Simulation summary

Task: estimate the rev-vdW-DF2 result for the surface reaction SiF3CH3* → SiF2CH3* + F* over ZrSi2(021), Si-terminated, axes c < a < b (remark: DFT didn't follow the whole path).
Answer: Si–F distance in the transition state, breaking bond 1.76 Å, ν_imag of the transition state (magnitude, slab frozen) 80 1/cm, Bader charge on the adsorbate in the transition state (net) -0.37 e and ZPE(TS) − ZPE(reactant state) -0.03 eV

Q: What does rev-vdW-DF2 give for the reaction SiFN(CH3)2* → SiN(CH3)2* + F* on Si-terminated Mo5Si3(110)?
A: The Si–F distance in the transition state, breaking bond is 2.05 Å, the ν_imag of the transition state (magnitude, slab frozen) is 86 1/cm, the Bader charge on the adsorbate in the transition state (net) is -0.53 e and the ZPE(TS) − ZPE(reactant state) is -0.03 eV.